Computed values

[PBEsol ΔSCF on r2SCAN+rVV10 geometries] fluorinated monoclinic HfO₂(001) with 7.6 × 10¹⁴ bridging F atoms/cm², F atom (bonded to 2 Hf of the surface) of reacted F2 (split into 2 × F (on Hf)), coverage = 0.95/nm2 (remark: not checked against measurements; one of several forms of this termination; the surface is metastable, as it has a lower form; other products may be lower): F 1s core-level shift with respect to F bound to another F in gaseous F₂ = -5.77 eV